Computed values

Within r²SCAN, Li3BaFeN3 (No. 148) is found to have a basal-plane hole effective mass of 13 mₑ and a hole eff. mass (c direction) of 2.4 mₑ.